Simulation summary

DFT-r2SCAN predicts that TiMoC in Pmn21, No. 31 has an E_f of -0.58 eV/atom.
DFT (LDA) predicts that Sc3Co6CdIn2 in C2/m, No. 12 (remark: doubtful: it includes the strain energy of another functional's geometry) has an E_f of -0.16 eV/atom.